{"formula": "reduced-density amorphous InGaZnO4 (ρ = 4.75 g cm⁻³)", "case": "O atom (bonded to 2 In, 1 Ga and 1 Zn at 2.08 to 2.12 Å), melt-quench model no. 6, without defects", "xc": "LAK on r²SCAN geometries", "remark": "such values missed their lab check; a learned potential made the glass", "quadrupole coupling C_Q of ¹⁷O [MHz]": 2.54}